DFT results

When a Ga atom (bonded to 4 O; 2.77 Å from the defect) at an O vacancy holding one H (charge +1; as H on metal; the missing O was bonded to 2 Ga and 1 Zn; nearest metals Ga at 1.7 Å, Zn at 1.8 Å, Ga at 2.8 Å, Zn at 3.4 Å and Ga at 3.7 Å) in underdense amorphous InGaZnO4 of density 5.24 g/cm³ is calculated with LAK on r2SCAN geometries (remark: such values missed their lab check; a learned potential made the glass; the structure isn't a minimum in HSE06; includes a lasting rearrangement of the glass), the quadrupole coupling C_Q of ⁷¹Ga is 12.0 MHz.